InP in P63mc (wurtzite structure, in shear on (0001) along [1-100], other stresses relaxed) was studied in RPBE, where its true shear stress τ at γ = 1.4% equals 0.36 GPa, its true shear stress τ at γ = 3.5% equals 0.89 GPa, its true shear stress τ at γ = 7% equals 1.75 GPa, its true shear stress τ at γ = 10.5% equals 2.56 GPa, its true shear stress τ at γ = 14% equals 3.29 GPa and its true shear stress τ at γ = 17.5% equals 3.93 GPa.
An ordered alloy with Al on 1 of 16 Ge sites in Ge in Fd-3m, cubic (neutral Ge15Al cell of symmetry F-43m, in shear on (111) along [11-2], other stresses relaxed) was studied in DFT-r2SCAN, where its true shear stress τ at γ = 21% equals 5.67 GPa, its true shear stress τ at γ = 24.5% equals 5.99 GPa, its true shear stress τ at γ = 28% equals 6.09 GPa, its true shear stress τ at γ = 31.5% equals 6.09 GPa and its true shear stress τ at γ = 35% equals 5.96 GPa.
Within DFT-PBEsol, GaSb in F-43m (under a constant hydrostatic pressure of 4 GPa, in shear on (111) along [11-2], other stresses relaxed, stress and strain counted from the hydrostatic state) is found to have a true shear stress τ at γ = 21% of 2.73 GPa, a true shear stress τ at γ = 24.5% of 2.70 GPa and a true shear stress τ at γ = 28% of 2.50 GPa.
Within DFT-PBEsol, NiAl3 in Pnma, orthorhombic (cementite-type structure, axes c < a < b, in shear on (110) along [001], other stresses relaxed) is found to have a true shear stress τ at γ = 14.4% of 8.27 GPa, a true shear stress τ at γ = 14.9% of 5.04 GPa, a true shear stress τ at γ = 15.8% of 5.23 GPa and a true shear stress τ at γ = 17.5% of 5.57 GPa.
Within r2SCAN+rVV10, WS2 in P6_3/mmc, hexagonal (2H polytype, in shear on (0001) along [2-1-10], other stresses relaxed) is found to have a true shear stress τ at γ = 8.8% of 0.64 GPa and a true shear stress τ at γ = 10.5% of 0.54 GPa.
NaCl in Fm-3m, cubic (in shear on (001) along [110], other stresses relaxed) was studied in DFT-r2SCAN, where its true shear stress τ at γ = 1.4% equals 0.20 GPa, its true shear stress τ at γ = 3.5% equals 0.49 GPa, its true shear stress τ at γ = 7% equals 0.94 GPa, its true shear stress τ at γ = 10.5% equals 1.40 GPa, its true shear stress τ at γ = 14% equals 1.80 GPa and its true shear stress τ at γ = 17.5% equals 2.15 GPa.
TiB2 in P6/mmm, hexagonal (AlB2-type structure, in shear on (10-10) along [-12-10], other stresses relaxed) was studied in DFT-PBEsol, where its true shear stress τ at γ = 35% equals 59.0 GPa.
Ag in Fm-3m, cubic (in shear on (111) along [-1-12], other stresses relaxed) was studied in DFT-PBEsol, where its true shear stress τ at γ = 1.4% equals 0.34 GPa, its true shear stress τ at γ = 3.5% equals 0.94 GPa, its true shear stress τ at γ = 7% equals 2.05 GPa and its true shear stress τ at γ = 10.5% equals 3.19 GPa.
Hf in P6_3/mmc, hexagonal (in shear on (10-10) along [-12-10], other stresses relaxed) was studied in RPBE, where its true shear stress τ at γ = 1.4% equals 0.79 GPa, its true shear stress τ at γ = 3.5% equals 1.91 GPa, its true shear stress τ at γ = 7% equals 3.50 GPa, its true shear stress τ at γ = 8.8% equals 4.05 GPa, its true shear stress τ at γ = 10.5% equals 4.28 GPa and its true shear stress τ at γ = 11.4% equals 4.22 GPa.
Within RPBE, CuBe in Pm-3m, cubic (in shear on (110) along [1-11], other stresses relaxed) is found to have a true shear stress τ at γ = 19.2% of 4.57 GPa, a true shear stress τ at γ = 20.1% of 4.60 GPa, a true shear stress τ at γ = 21% of 4.61 GPa, a true shear stress τ at γ = 24.5% of 4.89 GPa, a true shear stress τ at γ = 26.2% of 5.06 GPa and a true shear stress τ at γ = 28% of 4.94 GPa.
Within RPBE, In2O3 in Ia-3 (bixbyite-type structure, in shear on (011) along [11-1], other stresses relaxed) is found to have a true shear stress τ at γ = 1.4% of 0.78 GPa, a true shear stress τ at γ = 3.5% of 1.95 GPa, a true shear stress τ at γ = 7% of 3.86 GPa, a true shear stress τ at γ = 10.5% of 5.69 GPa, a true shear stress τ at γ = 14% of 7.37 GPa and a true shear stress τ at γ = 17.5% of 8.76 GPa.
Within RPBE, Si in P6_3/mmc, hexagonal (hexagonal-diamond structure, in shear on (0001) along [1-100], other stresses relaxed) is found to have a true shear stress τ at γ = 21% of 8.45 GPa, a true shear stress τ at γ = 24.5% of 8.70 GPa, a true shear stress τ at γ = 28% of 8.63 GPa and a true shear stress τ at γ = 31.5% of 8.24 GPa.
SnS2 in P-3m1, trigonal (1T polytype, in shear on (0001) along [1-100], other stresses relaxed) was studied in rev-vdW-DF2 (remark: the indices depend on the axes' setting, which may be turned 180° about c from the usual one), where its true shear stress τ at γ = 1.4% equals 0.13 GPa, its true shear stress τ at γ = 3.5% equals 0.28 GPa, its true shear stress τ at γ = 7% equals 0.42 GPa, its true shear stress τ at γ = 8.8% equals 0.43 GPa, its true shear stress τ at γ = 10.5% equals 0.43 GPa and its true shear stress τ at γ = 14% equals 0.31 GPa.
Within RPBE, an ordered alloy with O on 1 of 8 N sites in AlN in P6_3mc, hexagonal (wurtzite structure, neutral Al8N7O cell of symmetry Cm, in shear on (10-10) along [-12-10], other stresses relaxed) (remark: the structure may change to another form before the highest stress; may be of another magnetic state; the cell distorts with no load, and only one orientation of that was followed) is found to have a true shear stress τ at γ = 6.6% of 5.92 GPa, a true shear stress τ at γ = 10.1% of 8.47 GPa, a true shear stress τ at γ = 11.8% of 9.91 GPa, a true shear stress τ at γ = 13.6% of 11.2 GPa, a true shear stress τ at γ = 17.1% of 13.5 GPa and a true shear stress τ at γ = 20.6% of 15.2 GPa.